Simulation summary

According to r2SCAN meta-GGA, Ga$_3$InCs$_4$Se$_8$ [No. 9] has a net magnetic moment of 0.00 μB/atom.
According to HSEsol, Mg3(PO4)2 [P21/c] has a net magnetic moment of 0.00 μB/atom.
At the r2SCAN meta-GGA level, TaLu$_5$N$_6$ [No. 12] shows a net magnetic moment of 0.00 μB/atom.
According to r2SCAN meta-GGA, Cs3Ge9Si14 [Pm-3] has a net magnetic moment of 0.00 μB/atom.
According to r²SCAN+rVV10, HgBe4S5 [I-4] has a net magnetic moment of 0.00 μB/atom.
According to r²SCANh, PtGe$_{23}$N$_{32}$ [No. 166] has a net magnetic moment of 0.00 μB/atom.
At the r2SCAN meta-GGA level, CsZr2(AsO4)3 [P213] shows a net magnetic moment of 0.00 μB/atom.
According to r2SCAN meta-GGA, Cu$_4$YSr [No. 12] has a net magnetic moment of 0.00 μB/atom.
According to r2SCAN meta-GGA, NiPt2B [Pnma] has a net magnetic moment of 0.00 μB/atom.
According to r2SCAN meta-GGA, Ni$_3$O$_4$ [No. 65] has a net magnetic moment of 0.00 μB/atom.
At the r2SCAN meta-GGA level, Sr$_3$SiO$_5$ [No. 130] shows a net magnetic moment of 0.00 μB/atom.
According to r2SCAN meta-GGA, Y2Co3Ga [P63/mmc] has a net magnetic moment of 0.66 μB/atom.
According to r²SCAN+U, Ni$_2$Cs$_2$C$_6$O$_{15}$ [No. 163] has a net magnetic moment of 0.00 μB/atom.
At the r2SCAN meta-GGA level, Os$_5$As$_4$S$_6$ [No. 14] shows a net magnetic moment of 0.00 μB/atom.
According to r²SCAN+U, CoTi4(PO4)6 [R-3] (remark: the magnetic order is undecided) has a net magnetic moment of 0.09 μB/atom.
According to r2SCAN meta-GGA, Rh$_4$PbO$_8$ [No. 166] has a net magnetic moment of 0.00 μB/atom.
According to r2SCAN meta-GGA, Ni$_4$KP$_3$ [No. 123] has a net magnetic moment of 0.00 μB/atom.
At the r2SCAN meta-GGA level, Y$_6$O$_6$C$_2$N$_4$Se [No. 164] shows a net magnetic moment of 0.00 μB/atom.
According to r²SCAN+U, gamma-Co$_2$SiO$_4$ (remark: the magnetic order is undecided) has a net magnetic moment of 0.86 μB/atom.
According to DFT (PBEsol), PtSiS [No. 29] has a net magnetic moment of 0.00 μB/atom.
At the HSE06 hybrid DFT level, Sr2MoO5 [P1] shows a net magnetic moment of 0.00 μB/atom.
At the DFT (PBEsol) level, VTi$_8$B$_{18}$ [No. 191] shows a net magnetic moment of 0.00 μB/atom.
At the r²SCAN+rVV10 level, AgCuBeSiTe4 [I-4] shows a net magnetic moment of 0.00 μB/atom.
According to r2SCAN meta-GGA, Lu$_5$Si$_9$N$_{17}$ [No. 111] has a net magnetic moment of 0.00 μB/atom.